Q: What does r2SCAN, with faces that a learned potential relaxed and DFT didn't give for Tb5Al4C6H2 (R-3m)?
A: The formation energy of a 5 nm particle, from slabs that a learned potential relaxed and DFT didn't is -0.368 eV per atom.

Task: estimate the r2SCAN, with faces that a learned potential relaxed and DFT didn't result for Cu2ZnO4 (I41/amd).
Answer: formation energy of a 5 nm particle, from slabs that a learned potential relaxed and DFT didn't -0.780 eV per atom